cesium strontium chloride (CsSrCl₃) (space group Cmcm), (110) slab, 16.5 Å film / DFT (PBEsol) / mean nearest-neighbour distance 2.927 Å / extent of the slab's atomic coordinates along the surface normal 14.76 Å / minimum distance between any two atoms 2.732 Å